DFT results

Formula; Space group; System; Theory; Remark; Result
TiNb2B4; Immm; -; DFT-PBEsol; -; "calculated density 6.55 g/cm³; energy relative to competing phases 17 meV/atom; density of states at the Fermi level 0.19 per eV per atom"
CdPdSb; No. 216; -; DFT-r2SCAN; -; B_0 94 GPa
Cu4Al3; R-3; (14-50) surface; DFT-r2SCAN; on (14−50), nearest to Al; "r2SCAN N₂(g) dissociative chemisorption barrier 1.52 eV; N₂ dissociation TS energy (r2SCAN) 1.452 eV"
AsGeNi₅; No. 185; -; DFT-r2SCAN; -; "calculated density 9.03 g/cm³; energy relative to competing phases 25 meV/atom; cohesive energy of the solid 4.51 eV per atom; density of states at the Fermi level 0.67 per eV per atom"
famatinite-type In₀.₂₅Ga₀.₇₅P; -; (102)-oriented surface; DFT-r2SCAN; -; ionization potential 5.52 eV
CdRuTe₄; No. 10; (100)-oriented surface; DFT-r2SCAN; -; work function Φ 5.21 eV
Nb₅S₈; No. 194; -; DFT-r2SCAN; -; ΔH_f -1.33 eV per atom
Ag₃GeS₄; No. 121; -; r²SCAN+rVV10; -; B_0 67 GPa
Hf₂MoO₆; No. 14; -; DFT-HSE06; -; calculated VBM–CBM gap 0.00 eV
Ca₂Cl₅Cs₃I₂; No. 139; -; DFT-r2SCAN; -; electronic contribution to the dielectric constant from r2SCAN 2.77
Zn3Ga2Ge3N8; P-4; -; DFT-r2SCAN; -; ΔH_f -0.40 eV per atom
BeCd₄Mg₁₁Te₁₆; No. 121; (110)-oriented surface; DFT-r2SCAN; -; surface energy γ 0.34 J m⁻²